Computed values

TaNi₂Se₂S (P2₁/m) | r2SCAN+rVV10 | centre-to-centre layer separation in the crystal: 6.13 Å | min. interlayer contact length: 3.44 Å
AgMo₆Te₆ (silver molybdenum telluride) (C2/m) | r2SCAN+rVV10 | centre-to-centre layer separation in the crystal: 7.81 Å | min. interlayer contact length: 3.58 Å
Mg3Si4O10(OH)2 (P-1) | r2SCAN+rVV10 | centre-to-centre layer separation in the crystal: 9.19 Å | min. interlayer contact length: 2.97 Å
GaGeTe3 (Cmc21) | r2SCAN+rVV10 | centre-to-centre layer separation in the crystal: 10.61 Å | min. interlayer contact length: 3.95 Å
W₄PCl₁₁ (P1) | r2SCAN+U+rVV10 | centre-to-centre layer separation in the crystal: 6.42 Å | min. interlayer contact length: 3.47 Å
FeNb₄S₈ (iron niobium sulfide) (C2/m) | r2SCAN+rVV10 | centre-to-centre layer separation in the crystal: 12.06 Å | min. interlayer contact length: 3.45 Å
Zn2(SeO3)Cl2 (P21/c) | r2SCAN+rVV10 | centre-to-centre layer separation in the crystal: 7.47 Å | min. interlayer contact length: 3.44 Å
GdBiTe₃ (gadolinium bismuth telluride) (R3m) | r2SCAN+rVV10 | centre-to-centre layer separation in the crystal: 10.46 Å | min. interlayer contact length: 3.95 Å
C₄H₅CuN₂S₃ (P2₁/c) | r2SCAN+rVV10 | centre-to-centre layer separation in the crystal: 9.84 Å | min. interlayer contact length: 2.45 Å
TaMo₄Se₁₀ (tantalum molybdenum selenide) (P1) | r2SCAN+rVV10 | centre-to-centre layer separation in the crystal: 6.40 Å | min. interlayer contact length: 3.63 Å
Hf2GaTe (Cmcm) | r2SCAN+rVV10 | centre-to-centre layer separation in the crystal: 12.27 Å | min. interlayer contact length: 3.95 Å
PdBrCl (P21/c) | r2SCAN+rVV10 | centre-to-centre layer separation in the crystal: 5.78 Å | min. interlayer contact length: 3.21 Å